Relaxed structures from a DFT study of a free-standing 0.64 nm thick (111) film of TaN (Fm-3m); 5 atomic layers, both faces Ta-terminated

They can include metastable forms, forms that only their symmetry keeps from distorting, and reference structures, such as a clean host or a free molecule. Many lattices were held, and may come from another functional.

A film (2 N and 3 Ta atoms), relaxed in PBEsol:
5
Lattice="3.111 0 0 1.5555 2.6942 0 0 0 20.1" pbc="T T F"
Ta 3.111 1.796 7.597
N 0 0 8.793
Ta 1.556 0.898 10.05
N 3.111 1.796 11.307
Ta 0 0 12.503

A film (2 N and 3 Ta atoms), relaxed in r2SCAN:
5
Lattice="3.111 0 0 1.5555 2.6942 0 0 0 20.1" pbc="T T F"
Ta 3.111 1.796 7.559
N 0 0 8.796
Ta 1.556 0.898 10.05
N 3.111 1.796 11.304
Ta 0 0 12.541
